First-principles data

With PBEsol on HSE06 geometries, we obtain for the H-Si pair (H_i–Si_N) in β-silicon nitride in P63/m (charge +1, spin 1/2, on the N site with 3 Si at a mean 1.74 Å, about Cs symmetry, nucleus: Si with 4 N at 1.70 to 1.83 Å, 4.62 Å from the atom with the most spin) (remark: this charge is never the stable one) a spin density integrated over the atom's Voronoi cell of 0.008 electrons.
Calculations on an N atom (in C2H6N; bonded to 2 C, and to Si of the surface) of reacted Sn(NMe2)4 (split into C4H12N2Sn (with no bond to the surface), C2H6N (on Si) and C3H9N (with CH3 from the slab, with no bond to the surface)) on α-cristobalite SiO2(101) with OSiMe3 and OH coverages of 2.4 and 2.4 nm⁻² (coverage 0.61 × 10¹⁴ cm⁻²) with PBEsol ΔSCF on r2SCAN+rVV10 geometries (remark: its lab check passed, but had no case like this; one of several forms of this termination; other products may be lower) yield a N 1s core ionization energy (relative to the vacuum level of the surface with no adsorbate, calibrated using one experimental peak) of 402.90 eV.
Calculations on an ordered monolayer of the sulfonic acid C4H10O3S (R-SO3H → RSO3* + ½ H2, R = butyl) on bare Ru(0001) surface (Γ = 3.97 molecules nm⁻², 1/cell) with r2SCAN+rVV10 on rev-vdW-DF2 geometries (remark: not checked against measurements) yield a monolayer formation energy per molecule from the uncoated substrate and the vapor (negative values favorable) of -2.37 eV and a substrate work function before coating of 5.17 eV.
Calculations on the vacancy-Ti pair (VO–TiHf) in monoclinic hafnium oxide (charge -1, spin 1/2, on the O site with 3 Hf at a mean 2.08 Å, about C1 symmetry, nucleus: Ti with 6 O at 2.04 to 2.41 Å, part of the defect and with the most spin) with DFT-HSE06 yield a spin density integrated over the atom's Voronoi cell of 1.056 electrons, a N_s↑ − N_s↓ in the atom's PAW sphere of 0.011 electrons, a p-projected spin magnetization within the atom's PAW sphere of 0.010 electrons and a d contribution to the site's PAW-sphere spin magnetisation of 0.955 electrons.
With LAK on r2SCAN geometries, we obtain for an O atom (bonded to 2 In and 2 Zn at 1.90 to 2.25 Å) in amorphous InGaZnO4 of low density (4.75 g/cm³) (defect-free, quenched sample 8) (remark: such values missed their lab check; a learned potential made the glass) a ¹⁷O C_Q of -1.69 MHz.
With DFT-HSE06, we obtain for an O2 molecule at an interstitial site in amorphous InGaZnO with an In:Ga:Zn ratio of 5:1:3 (at a site beside a void where it rests at charge -1 as a superoxide ion, with O bonded to In at 2.46 Å, and O bonded to Zn at 2.09 Å, Zn at 2.16 Å, Fermi level at the conduction band minimum, against O2 gas) (remark: a learned potential made the glass; not checked against measurements, and a related check on crystals missed; without dispersion; one site in one model) a formation energy at charge -1 of 0.49 eV and a formation energy at charge -2 of 0.29 eV.
Calculations on F⁻ formation from gaseous SiF3(NH2) by electron-induced ion-pair dissociation, leaving SiF2(NH2)⁺ with r2SCAN-D4//ωB97X-D3(BJ) (remark: not checked against measurements) yield a thermochemical threshold at 0 K of 11.23 eV.
With ωB97X-D3(BJ), we obtain for gaseous V(NEtMe)2⁺ (triplet, cation of: bis(ethylmethylamido)vanadium) an energy of zero-point vibrations of 6.048 eV.